Simulation summary

Q: What does r²SCAN give for CrMo<sub>5</sub> (Cmmm)?
A: The shortest Mo–Mo bond length is 2.67 Å and the shortest Mo–Cr distance is 2.68 Å.

Task: estimate the r²SCAN result for GaRe<sub>4</sub>Ti<sub>5</sub> (P4/mmm).
Answer: shortest Ti–Re distance 2.62 Å and shortest Ti–Ga distance 2.74 Å

Task: estimate the r²SCAN result for Pu<sub>3</sub>Na<sub>5</sub>O<sub>12</sub> (P-62m).
Answer: shortest Pu–O distance 1.86 Å and shortest Na–O distance 2.32 Å

Q: What does r2SCAN+rVV10 give for C4H8N2O (P21/c)?
A: The shortest H–N distance is 1.02 Å, the shortest C–H distance is 1.09 Å, the shortest C–O distance is 1.24 Å and the shortest C–N distance is 1.36 Å.

Task: estimate the r²SCAN result for CsAuI4O12 (P-1).
Answer: shortest I–O distance 1.78 Å, shortest Au–O distance 1.99 Å and shortest Cs–O distance 3.06 Å

Q: What does r²SCAN give for Ni6Cu5Ga (Immm)?
A: The shortest Ni–Cu distance is 2.45 Å and the shortest Ni–Ga distance is 2.46 Å.

Q: What does r²SCAN give for Zn<sub>5</sub>Rh<sub>2</sub>Sr (Immm)?
A: The shortest Rh–Zn distance is 2.42 Å and the shortest Sr–Rh distance is 3.29 Å.

Q: What does r2SCAN+rVV10 give for C<sub>20</sub>H<sub>28</sub>N<sub>6</sub>O<sub>6</sub>S<sub>2</sub> (P-1)?
A: The shortest H–N distance is 1.02 Å, the shortest C–H distance is 1.08 Å, the shortest C–N distance is 1.33 Å, the shortest C–C bond length is 1.37 Å and the shortest O–S distance is 1.46 Å.

Task: estimate the r²SCAN result for KAc2TaO6 (C2/m).
Answer: shortest Ta–O distance 1.84 Å, shortest Ac–O distance 2.46 Å and shortest K–O distance 2.66 Å

Q: What does r²SCAN give for AuPd<sub>7</sub>Ge<sub>2</sub> (I4/mmm)?
A: The shortest Pd–Ge distance is 2.46 Å, the shortest Pd–Au distance is 2.84 Å and the shortest Pd–Pd bond length is 2.84 Å.

Q: What does r²SCAN give for Ru<sub>3</sub>Y<sub>4</sub>Li (P4/mmm)?
A: The shortest Y–Ru distance is 2.93 Å and the shortest Li–Y distance is 3.02 Å.

Task: estimate the r²SCAN result for CuLa<sub>8</sub>Ge<sub>5</sub> (I-4).
Answer: shortest La–Cu distance 3.04 Å and shortest La–Ge distance 3.05 Å

Q: What does r²SCAN give for Pt<sub>6</sub>Ba<sub>2</sub>GeSi (C2/m)?
A: The shortest Pt–Si distance is 2.42 Å, the shortest Pt–Ge distance is 2.53 Å and the shortest Ba–Pt distance is 3.16 Å.

Task: estimate the r²SCAN result for Ga<sub>5</sub>InAg (P4/mmm).
Answer: shortest Ag–Ga distance 2.88 Å, shortest Ga–Ga bond length 2.88 Å and shortest In–Ga distance 2.94 Å

Q: What does r²SCAN give for Rh<sub>2</sub>FeTa (P4/mmm)?
A: The shortest Fe–Rh distance is 2.69 Å and the shortest Ta–Rh distance is 2.69 Å.

Task: estimate the r²SCAN result for BaNi2Ga2 (Fddd).
Answer: shortest Ni–Ga distance 2.37 Å and shortest Ba–Ni distance 3.43 Å